Computed values

[r2SCAN+rVV10] bare Co(0001), Al atom (in CH3Al; bonded to C, and to 3 Co of the surface) of reacted AlHMe2 (split into CH3Al (on Co), H (on Co) and CH3 (on Co)), coverage 1.19 per nm² (remark: other products may be lower): bond length Al-C = 1.94 Å, shortest bond length Al-Co (to the surface) = 2.40 Å, longest bond length Al-Co (to the surface) = 2.43 Å, height above the adsorbate-free surface's top heavy atom = 1.9 Å